gas-phase reaction MoO2F2 → MoOF2 + O
functional: RPBE//PBE0-D3(BJ)
remark: not checked against measurements
reaction enthalpy Δ<sub>r</sub>H at T = 298 K: 650.7 kJ/mol

a-Si<sub>3</sub>N<sub>4</sub> with an areal density of 4.3 per nm² for NH<sub>2</sub> and 4.3 per nm² for NH, reaction [C2H2N3]* + HfCp(NMe2)3 → NMe2* + [C2H2N3]Hf(C5H5)(NMe2)2 (HfCp(NMe2)3 = (cyclopentadienyl)tris(dimethylamido)hafnium) at a full inhibitor layer of 1,2,4-triazole (bound by triazole + NH2* → C2H2N3* + NH3; 3.4 per nm²), 1.16 nm² cell, gas at 10 Pa
functional: transition-state theory on ωB97M-V//r2SCAN+rVV10
remark: not checked against measurements; from a constrained structure, not a true saddle; its edge-sharing tetrahedra may be unusually reactive; one patch of a glass that a learned potential made; the separated products may be too high; the slab has a lower form; with estimated vibrations
log10 of the net rate per site in s⁻¹ at 150 °C, for this reaction in the absence of competing ones: -4.4
log10 of the net rate per site in s⁻¹ at 250 °C, for this reaction in the absence of competing ones: -4.3
log10 of the net rate per site in s⁻¹ at 350 °C, for this reaction in the absence of competing ones: -4.2